| crystal | space group | system | functional | remark | E_surf [J/m²] |
|---|---|---|---|---|---|
| Ag2 Hg2 Sn1 Zr15 | P4_2/m | (111) slab | r2SCAN+rVV10 | - | 2.06 |
| MgCdSb4SiBr8 | Cm | (010) surface | r2SCAN+rVV10 | - | 0.41 |
| ordered Ga0.25Al0.75N | Pm | (001) slab | r2SCAN | - | 2.17 |
| γ-CuBr | F-43m | (110) slab, alternative slab cut | r2SCAN+rVV10 | - | 0.20 |
| Ac1 Br1 F5 I1 Pb2 | C2 | (10-1) slab | r2SCAN+rVV10 | - | 0.53 |
| half-Heusler HfIrBi | - | (331) slab | r2SCAN | - | 1.65 |
| Fe6 Mn1 Si1 | Pm-3 | (210) slab | r2SCAN | - | 2.15 |
| Au1 Hg1 Re2 Ti3 | I4mm | (001) slab | r2SCAN | - | 1.12 |
| Al4CON2 | I-42m | (101) surface | r2SCAN | - | 2.71 |
| Bi6 Na5 Te12 | R-3m | (0001) slab | r2SCAN+rVV10 | - | 0.20 |
| Ru1 Se1 Te1 | Pbca | (100) slab | r2SCAN | - | 0.99 |
| F8 Li2 Mg3 | P4_32_12 | (110) slab | r2SCAN+rVV10 | - | 0.27 |
| Bi1 In2 | P6_3/mmc | (10-10) slab | r2SCAN+rVV10 | perhaps lowered by a distortion | 0.48 |
| Hf1 O15 Pb5 Si4 | P1 | (012) slab | r2SCAN | - | 0.48 |
| Hf2 N3 Y2 | C2/m | (20-1) slab | r2SCAN | - | 1.91 |
| Al1 Ga1 Mg1 O4 | Imma | (121) slab | r2SCAN | may be polar | 1.80 |
| RbInTe2 | I4/mcm | (110) surface | r2SCAN+rVV10 | - | 0.30 |
| Li2 Pt1 Sb1 | F-43m | (331) slab | r2SCAN+rVV10 | - | 0.92 |
| B1 Mo1 Os1 W1 | Cmc2_1 | (001) slab | r2SCAN | - | 3.29 |
| Co3 Nb4 Ni1 Sn4 | P-43m | (210) slab, non-spin-polarized | r2SCAN | - | 2.16 |
| ordered Zr3Ge0.5Si0.5 | P-4 | (121) slab | r2SCAN | - | 1.94 |
| Al1 Ga2 Ta1 | I-4m2 | (001) slab | r2SCAN | - | 1.68 |
| CaZr3C2N2 | R-3m | (01-15) surface | r2SCAN | - | 1.73 |
| Ca2Bi12Se21 | R-3 | (0001) surface | r2SCAN+rVV10 | - | 0.16 |
| As6 Au5 Bi3 Re1 Sb3 | P-3 | (0001) slab | r2SCAN | - | 0.46 |
| Ag3 Ta1 Te4 | P-43m | (310) slab | r2SCAN+rVV10 | may be polar | 0.54 |
| Hf2V3Si | P63/mmc | (0001) surface | r2SCAN | - | 2.29 |
| CdInF3 | Pnma | (100) surface | r2SCAN+rVV10 | - | 0.47 |
| Nb3 Se8 W1 | P6_3/mmc | (0001) slab | vdW-DF-cx | - | 0.24 |
| Al1 Tc2 Ti1 | Fm-3m | (210) slab | r2SCAN | - | 2.19 |
| As1 Rh1 Se1 | P2_13 | (210) slab | r2SCAN | - | 1.42 |
| Ca3TeSe2 | Pmmn | (103) surface | r2SCAN+rVV10 | - | 0.51 |